Within r2SCAN on HSE06 geometries, a Sc–Ta defect pair (Sc_{Hf}–Ta_{Hf}) in monoclinic hafnium(IV) oxide (P2_1/c) (charge -1, spin 1/2, about C1 symmetry, nucleus: Hf with 7 O at 2.05 to 2.25 Å, 3.44 Å from the atom with the most spin) is found to have a Voronoi spin population of the atom of 0.012 electrons.
Within HSE, a C–F defect pair (C_{Si}–F_{C}) in 4H-carborundum (P6_3mc) (4H polytype, charge 0, spin 1/2, on the hexagonal site of Si and the quasi-cubic site of C, about Cs symmetry, nucleus: Si with 4 C at 1.88 to 1.91 Å, 2.8 Å from the atom with the most spin, mean of 2 alike) is found to have a Voronoi spin population of the atom of 0.013 electrons, a net s-electron spin within the atom's projector augmented-wave sphere of 0.003 electrons, a p-orbital spin population in the atom's PAW sphere of 0.005 electrons and a d-orbital spin population in the atom's PAW sphere of 0.001 electrons.
A Mg–W defect pair (Mg_{Hf}–W_{Hf}) in ordered Hf0.5Zr0.5O2 (Pc) (polar orthorhombic phase, Hf and Zr in alternate (001) planes, charge -1, spin 1/2, about C1 symmetry, nucleus: Hf with 7 O at 2.03 to 2.26 Å, 3.81 Å from the atom with the most spin) was studied in PBEsol on HSE06 geometries, where its Voronoi spin population of the atom equals 0.004 electrons.
Within HSE, an In–Pt defect pair (In_{Si}–Pt_{Si}) in c-elemental silicon (charge 0, spin 1/2, about Cs symmetry, nucleus: Pt with 3 Si at 2.32 to 2.34 Å and 1 In at 2.63 Å, part of the defect, 2.34 Å from the atom with the most spin) is found to have a Voronoi spin population of the atom of 0.190 electrons, a net s-electron spin within the atom's projector augmented-wave sphere of -0.002 electrons, a p-orbital spin population in the atom's PAW sphere of 0.026 electrons and a d-orbital spin population in the atom's PAW sphere of 0.049 electrons.
Tc on Sn's site in rutile SnO2 (P42/mnm) (charge +1, spin 1, about C2h symmetry, nucleus: Sn with 6 O at 2.05 to 2.13 Å, 3.2 Å from the atom with the most spin, mean of 2 alike) was studied in HSE, where its Voronoi spin population of the atom equals 0.014 electrons, its net s-electron spin within the atom's projector augmented-wave sphere equals 0.013 electrons, its p-orbital spin population in the atom's PAW sphere equals 0.008 electrons, its d-orbital spin population in the atom's PAW sphere equals 0.002 electrons and its atomic f spin population ρf (PAW sphere) equals 0.001 electrons.
A Cu dopant on a Hf site (Cu_{Hf}) in hafnon (hafnium(IV) silicate) (charge -2, spin 1/2, about C2v symmetry, nucleus: Si with 4 O at 1.62 to 1.64 Å, 3.51 Å from the atom with the most spin, mean of 2 alike) was studied in DD-PBE0 on HSE06 geometries, where its Voronoi spin population of the atom equals 0.003 electrons.
Within PBEsol on HSE06 geometries, a Zn–vacancy defect pair (Zn_{Ga}–V_{P}) in zinc-blende gallium monophosphide (charge +1, spin 1/2, about C3v symmetry, nucleus: Ga with 4 P at 2.36 to 2.39 Å, 3.68 Å from the atom with the most spin, mean of 6 alike) (remark: this charge is never the stable one) is found to have a Voronoi spin population of the atom of 0.008 electrons.
A Hf–Li defect pair (Hf_{Ga}–Li_{Ga}) in beta-gallium sesquioxide (charge +1, spin 1, on the Ga site with 4 O at a mean 1.84 Å and the Ga site with 6 O at a mean 2.00 Å, about C1 symmetry, nucleus: Hf with 6 O at 2.02 to 2.15 Å, part of the defect, 4.85 Å from the atom with the most spin) was studied in PBEsol on HSE06 geometries, where its Voronoi spin population of the atom equals 0.000 electrons.
Nb on Zr's site in monoclinic ZrO2 (P21/c) (charge -1, spin 1, about C1 symmetry, nucleus: Zr with 7 O at 2.05 to 2.29 Å, 3.43 Å from the atom with the most spin) was studied in DD-PBE0 on HSE06 geometries, where its Voronoi spin population of the atom equals 0.013 electrons.